DFT results

lanthanum silver indium fluoride LaAg2InF8 (#10), (10-1) surface plane, top layer 2 F, then 2 F and LaAg2In, from the bulk band edges; HSE06; electron affinity χ: 4.51 eV
manganese(IV) selenite (001) surface (#14), top layer O, then Mn, from the bulk band edges; HSE06; electron affinity χ: 5.66 eV